First-principles data

crystal	space group	case	method	remark	top zone-centre optical mode [cm⁻¹]
BiRuFe2O6	R3	-	CHGNet 0.3.0 (machine-learned potential)	without LO-TO splitting	572
AgInOS	R3m	-	DFT (PBEsol)	without LO-TO splitting	327
AlNbO4	Cmmm	-	MACE-MPA-0 (machine-learned potential)	without LO-TO splitting	781
FeRhPd2	Fm-3m	-	MACE-MPA-0 (machine-learned potential)	without LO-TO splitting	176
HfGeO4	C2/m	-	DFT (PBEsol)	without LO-TO splitting	909
AgCu3Co2Sn2	R3m	-	MACE-MPA-0 (machine-learned potential)	without LO-TO splitting	201
NiAs-type CrSb	-	at 5 GPa	DFT (PBEsol)	without LO-TO splitting	295
MoS2	-	2D form, ε_biax = -0.8% in plane	GFN1-xTB (tight binding)	without LO-TO splitting	414